We ran LDA on As1 Te1 Y2 (R-3m, #166) and found that its ΔHf is -1.6 eV/atom.

When Br2 H1 K1 (R-3m, #166) (uniaxial [1-100] strain of -3.6%, laterally clamped) is calculated with HSE06, the min. optical phonon freq. at Γ (imag. as negative) is 53.92 cm⁻¹.

When Cu1 Ge1 N1 O1 (Pmmn, #59) is calculated with r2SCAN, the ΔHf is -0.3 eV/atom.

When Au1 Ti1 V2 (F-43m, #216) is calculated with rSCAN, the density of states N(E) averaged over approximately EF ± 0.2 eV is 1.210 states/eV per atom and the Fermi-surface average of vF is 2.197 10⁵ m/s.

When BeZnS2 (R3m) is calculated with DD-RSH-CAM, the calculated minimum direct band gap is 5.078 eV.

We ran rev-vdW-DF2 on F6 Ge1 Sr1 (Fm-3m, #225) (-2.4% (111) biaxial strain) and found that its calculated E_gap is 5.9 eV.

We ran LDA on BaAu2 (P6/mmm) and found that its ΔHf is -0.7 eV/atom.

When Pt1 Se8 Sn1 Zr2 (P3m1, #156) (biaxially strained by +3% in the (0001) plane, cell otherwise fixed) is calculated with r2SCAN+D3(BJ), the mean NN distance is 2.678 Å, the minimum distance from Se to its nearest neighbors is 2.553 Å and the maximum distance from Se to its first-shell neighbors is 2.733 Å.